Calculated properties

At the ωB97M(2) with measured sublimation enthalpies and rev-vdW-DF2's formation energy of the solid level, the reaction Ti(CH3)Cl3(g) + 7/6 Si3H8(g) → TiSi2(s) + 3/2 SiCl2(g) + 25/6 H2(g) + CH4(g) (remark: the same calculation in ωB97M-V missed its lab check) shows a reaction enthalpy at 298 K of -0.12 eV.

According to transition-state theory on optB88-vdW//r2SCAN+rVV10, MoO2Cl2 adsorbed on a full inhibitor layer of (dimethylamino)trimethylsilane (bound by SiMe3(NMe2) + H* → SiC3H9* + C2H7N; 3.4 per nm²), less one molecule per cell, on Si(100)-(2×1), with one OH and one H on each dimer, and every OH on the same side of the row (1.18 nm² cell, gas at 10 Pa) (remark: not checked against measurements; with estimated vibrations) has a log10 of the fractional coverage of physisorbed or chemisorbed intact molecules in equilibrium with the gas at 400 °C, not counting reactions of -7.3.

According to r2SCAN+rVV10, a polar o-phase (Pca21) Hf0.5Zr0.5O2 (111) film with 5 layers of metal ions and vacuum on both sides (polar axis: c, ordering: alternate Hf and Zr planes, adsorbate loading per face: 1 HCl per 45 Å²) (remark: not checked against measurements) has a mean bond length of Cl bound to 1 cation (at the polarization's negative face) of 2.47 Å, a mean Bader charge of Cl bound to 1 cation (at the polarization's negative face) of -0.67 e, a ⟨M–O⟩ bond length of 2-coordinated O at the negative polar (P⁻) termination of 1.99 angstrom, a mean Bader charge on O atoms coordinated to 2 cations on the negatively poled surface of -1.25 e, a ⟨M–O⟩ bond length of 3-coordinated O at the negative polar (P⁻) termination of 2.13 angstrom and a mean Bader charge on O atoms coordinated to 3 cations on the negatively poled surface of -1.32 e.

At the RPBE-D3//r2SCAN+rVV10 level, N2 adsorbed on low-cristobalite SiO2(101) with a surface Si–CH3 density of 4.9 nm⁻² (coverage 0.61 × 10¹⁴ cm⁻², molecular state) (remark: not checked against measurements) shows an E_ads (negative for stable adsorption) of -0.14 eV.